DFT results

[PET-OMat-S (machine-learned potential)] BiMgAu (space group P3m1): lowest ω_opt(Γ) (< 0 if imaginary) = 38.01 cm⁻¹
[DFT-HSE06] CoAgP (space group F-43m): lowest ω_opt(Γ) (< 0 if imaginary) = 138.0 cm⁻¹
[PET-OMAD-S (machine-learned potential)] Ga3AgAs2Te2 (space group P-4m2), lattice parameters set to AgAl3As2Te2 values: lowest ω_opt(Γ) (< 0 if imaginary) = 33.59 cm⁻¹
[r2SCAN+rVV10] Ge2In2Te5 (space group P-3m1): lowest ω_opt(Γ) (< 0 if imaginary) = 26.84 cm⁻¹
[PET-OMAD-S (machine-learned potential)] SnZnMg4 (space group P4/mmm): lowest ω_opt(Γ) (< 0 if imaginary) = 79.72 cm⁻¹
[DFT-PBEsol] FeB-type hafnium monosilicide, biaxially strained by +1.5% in the (100) plane, cell otherwise fixed: lowest ω_opt(Γ) (< 0 if imaginary) = 103.9 cm⁻¹
[optB86b-vdW] AuCd-type PtNb, +1.6% uniaxial deformation along [001]: lowest ω_opt(Γ) (< 0 if imaginary) = 90.12 cm⁻¹
[DFT-HSE06] hcp cadmium, -0.75% uniaxial deformation along [11-20]: lowest ω_opt(Γ) (< 0 if imaginary) = 41.29 cm⁻¹
[DFT-PBEsol] CuRb2KO2 (space group I4/mmm): lowest ω_opt(Γ) (< 0 if imaginary) = 58.95 cm⁻¹
[DFT-HSE06] TiNH (space group F-43m) (remark: doubtful): lowest ω_opt(Γ) (< 0 if imaginary) = 86.57 cm⁻¹
[rVV10] 2H-tin disulfide (space group P-3m1), -1.6% (10-10) biaxial strain: lowest ω_opt(Γ) (< 0 if imaginary) = 179.4 cm⁻¹
[SevenNet-l3i5 (machine-learned potential)] TiZrSr2N4 (space group P4mm): lowest ω_opt(Γ) (< 0 if imaginary) = 92.18 cm⁻¹